Simulation summary

NaHTe [P21/m] / r²SCAN (remark: without LO-TO splitting) / top zone-centre optical mode: 2088 cm-1
MgPbCdSnTe4 [P2/m] / PET-MAD-S 1.6 (machine-learned potential) (remark: without LO-TO splitting) / top zone-centre optical mode: 173 cm-1